Calculated properties

Sn on Ga's site next to interstitial F in wurtzite GaN (space group P63mc) (charge +1, spin 1/2, about C1 symmetry, nucleus: Ga with 4 N at 1.89 to 1.95 Å, 1.89 Å from the atom with the most spin) was studied in PBEsol on HSE06 geometries, where its quadrupole coupling eQVzz/h of ⁶⁹Ga equals 18.5 MHz and its net spin on the atom (in its Voronoi cell) equals 0.000 electrons.